Computed values

transition-state theory on ωB97M-V//r²SCAN+rVV10 run on amorphous SiO2 with 4.1 OH per nm², reaction O-H* + Hf(NMe2)4 → O-Hf(NMe2)3* + HNMe2 (Hf(NMe2)4 = tetrakis(dimethylamido)hafnium) at a full inhibitor layer of methanesulfonic acid (bound by MeSO3H + OH* → CH3SO3* + H2O; 3.4 per nm²), less one molecule per cell,, 1.45 nm² cell, gas at 10 Pa (remark: not checked against measurements; an unconfirmed saddle; one patch of a glass that a learned potential made; the slab has a lower form; with estimated vibrations) finished: log₁₀ of the net reaction rate per surface site (s⁻¹) at 150 °C, side reactions ignored = 3.8, log₁₀ of the net reaction rate per surface site (s⁻¹) at 250 °C, side reactions ignored = 2.2, log₁₀ of the net reaction rate per surface site (s⁻¹) at 350 °C, side reactions ignored = 1.0